First-principles data

Task: estimate the r2SCAN+U result for Ba2TiMoO6 (space group I4/mmm).
Answer: quadrupole coupling size (Ti) 15.3 MHz, highest NQR line (Ti) 3.28 MHz, field gradient Vzz (Mo) -9.19 ×10²¹ V/m², field gradient's asymmetry (Mo) 0.00, quadrupole coupling size (Mo) 4.89 MHz and highest NQR line (Mo) 1.47 MHz

Q: What does r2SCAN+rVV10 give for C20H20S2 (space group P-1)?
A: The hole mass (along a) is 1.6 m_e.

Task: estimate the DFT (r2SCAN) result for Cr2RuRh (space group Cm).
Answer: mean Bader charge (Cr) 0.69 e, mean Bader charge (Ru) -0.62 e and mean Bader charge (Rh) -0.76 e

Q: What does DFT (r2SCAN) give for kappa-Zr9Mo4S?
A: The absorption of a small sphere in water (400 to 700 nm) is 12 μm²/μm³ and the absorption of a small sphere in water (700 to 1350 nm) is 4.0 μm²/μm³.